Simulation summary

With DFT-r2SCAN, we obtain for ThNaKF₆ (#147) a heat of formation of -3.87 eV/atom. Calculations on H₄P₃O₂Cl₇ (#1) with r2SCAN+D4 yield a heat of formation of -0.85 eV/atom. With DFT-HSE06, we obtain for Sr₂OTe (#122) a heat of formation of -2.22 eV/atom. Calculations on simple cubic P with r2SCAN+rVV10 yield a heat of formation of 0.11 eV/atom. As measured, P (red) has a formation enthalpy of -18.4 kJ/mol (298 K).